{"formula": "β-ZrF4 (-111) surface", "case": "ligand transfer F* + Zn(C2H5)2 → C2H5* + ZnF(C2H5), which hands C2H5 to a top Zr atom (originally bonded to 6 F), 1.80 nm² supercell", "xc": "r2SCAN+rVV10", "remark": "this method missed its lab check on barriers; a lower path may exist; the product has a lower form", "overall barrier (largest rise from any state to a later one, desorption included) [eV]": 2.49}
{"formula": "Ti at a Mo site of the coincidence interface joining the (110) face of tetragonal MoSi2 to the (110) face of bcc Ta", "case": "A = 1.06 nm² per solute, coincidence lattice of 3:7 surface meshes, azimuthal rotation 24.7°, Ta strained by 1.4% and -3.1%", "xc": "r²SCAN", "remark": "not checked against measurements; an idealized interface, with no sites tried inside the Ta", "segregation energy from a substitutional site in bulk MoSi2 (negative if bound) (most stable site) [eV]": -0.36}
{"formula": "HfO2 (polar orthorhombic, No. 29) doped with La on 3.12% of cation sites and H on 1.56% of anion sites", "case": "stress-free, one Hf31LaO63H SQS, monodomain, 1 = long axis, 3 = polarization direction with fluorite as the nonpolar reference", "xc": "r2SCAN+rVV10", "remark": "not checked against measurements", "piezoelectric constant e33 [C/m²]": -1.42, "piezoelectric constant e31 [C/m²]": -1.60, "piezoelectric constant e32 [C/m²]": -1.44, "piezoelectric constant e15 [C/m²]": -0.25, "piezoelectric constant e24 [C/m²]": 0.59}
{"formula": "HF/H3O⁺ cleavage of the Si-O bond in Si(CH2NH2)(OH)2-OSiH3, a cluster model of a low-k film or silane monolayer, in aqueous solution", "case": "extra explicit H2O: 3, etchant: 1 mol/L, preassociated, mechanism: associative", "xc": "LC-ωPBE-D3(BJ)/SMD//B3LYP-D4", "remark": "this method missed its lab check", "Gibbs energy barrier at 25 °C (largest rise from the reactants or any minimum reached first) [kJ/mol]": 25.6, "log10 of the Eyring rate per bond in s⁻¹ (25 °C, 1 mol/L of preassociated etchant)": 8.3}
{"formula": "β-gallia", "case": "lithium-fluorine pair (Li_Ga–F_O), charge 0, spin 1/2, on the Ga site with 4 O at a mean 1.84 Å and the O site with 3 Ga at a mean 1.91 Å, about C1 symmetry, nucleus: Ga with 4 O at 1.83 to 1.86 Å, 3.33 Å from the atom with the most spin", "xc": "PBEsol on HSE06 geometries", "remark": "the isotropic part lacks core polarization", "isotropic ⁶⁹Ga hyperfine coupling a [MHz]": -19.6, "axial ⁶⁹Ga hyperfine coupling b (A∥ = a + 2b) [MHz]": 0.64}
{"formula": "amorphous phase of In-Ga-Zn-O with 4:1:1 cation stoichiometry", "case": "Ga atom (bonded to 4 O; 3.96 Å from the defect) at an O vacancy (charge 0; the missing O was bonded to 3 In; nearest metals In at 1.5 Å, In at 2.3 Å, In at 2.8 Å, In at 3.8 Å and In at 3.9 Å)", "xc": "HSE06 on r2SCAN geometries", "remark": "such values missed their lab check; a learned potential made the glass; includes a lasting rearrangement of the glass", "quadrupole coupling C_Q of ⁷¹Ga [MHz]": -17.2}
{"formula": "the reaction Pt(CH3)2(cod)(g) + 10 HCOOH(g) → Pt(s) + 20 CO(g) + 19 H2(g)", "case": "cod: 1,5-cyclooctadiene", "xc": "ωB97M(2) with measured sublimation enthalpies", "remark": "the same calculation in ωB97M-V missed its lab check", "reaction enthalpy at 298 K [eV]": 15.48}
{"formula": "reaction H2* → 2 H* on Al/Rh-terminated RhAl(110) precovered with 3.0 N(CH3)2 per nm²", "case": "supercell area of 1.01 nm²", "xc": "optB88-vdW//rev-vdW-DF2", "remark": "the same calculation in rev-vdW-DF2 missed its lab check on clean surfaces' barriers; it may split as it lands", "activation barrier from the adsorbed reactant [eV]": 0.03}